Cs2AgAuTe2 [P-6m2], K substituting for Cs, 1 in 8 | MACE-MPA-0 (machine-learned potential) | substitutional energy: 0.10 eV